- orthorhombic Si₂N₂O (disilicon dinitride oxide) (Cmc2₁, No. 36), under biaxial strain of +1% in the (100) plane: GGA-PBEsol wavenumber of the lowest-lying optical phonon at the Brillouin zone centre (negative if imaginary) 163.1 cm^-1, ε_∞ (isotropic average) 3.385, n_avg (long-wavelength limit, mean over directions) 1.840 [lab value: unstrained Si2N2O (sinoite, Cmc21): refractive index = 1.855 (at 589 nm, middle principal value)]
- rock-salt carborundum (Fm-3m, No. 225), [111] axis strained uniaxially by +1.2%: GGA-PBE wavenumber of the lowest-lying optical phonon at the Brillouin zone centre (negative if imaginary) 365.8 cm^-1
- trigonal Sn₆CO (P312, No. 149): MACE-MPA-0 (machine-learned potential) (remark: doubtful: it relaxed to a cell whose proportions differ from the given one's by over 8%) wavenumber of the lowest-lying optical phonon at the Brillouin zone centre (negative if imaginary) -196.7 cm^-1
- wurtzite gallium(III) phosphide (P6₃mc, No. 186): BLYP+D3 wavenumber of the lowest-lying optical phonon at the Brillouin zone centre (negative if imaginary) 81.08 cm^-1
- HfNbNi2 (P4/mmm), at 9 GPa: PET-OMat-S (machine-learned potential) wavenumber of the lowest-lying optical phonon at the Brillouin zone centre (negative if imaginary) 103.0 cm^-1
- BiCl3, sheet: SevenNet-0+D3(BJ) (machine-learned potential) wavenumber of the lowest-lying optical phonon at the Brillouin zone centre (negative if imaginary) -31.68 cm^-1
- ZnSiN2 (R3m): r²SCAN wavenumber of the lowest-lying optical phonon at the Brillouin zone centre (negative if imaginary) 173.4 cm^-1
- monoclinic HfW₂N₃ (P2/m, No. 10): PET-OMat-S (machine-learned potential) wavenumber of the lowest-lying optical phonon at the Brillouin zone centre (negative if imaginary) -234.2 cm^-1
- GePbCSn (Pmm2): GGA-PBE wavenumber of the lowest-lying optical phonon at the Brillouin zone centre (negative if imaginary) 56.16 cm^-1
- rhombohedral PtCu₂Al (R-3m, No. 166): PET-OMat-S (machine-learned potential) wavenumber of the lowest-lying optical phonon at the Brillouin zone centre (negative if imaginary) 75.49 cm^-1
- trigonal InSc₂BN₄ (P3m1, No. 156): PET-OMat-S (machine-learned potential) wavenumber of the lowest-lying optical phonon at the Brillouin zone centre (negative if imaginary) -306.0 cm^-1
- rhombohedral Zn₃Ga₂O₆ (R3m, No. 160): MACE-MPA-0 (machine-learned potential) wavenumber of the lowest-lying optical phonon at the Brillouin zone centre (negative if imaginary) 56.48 cm^-1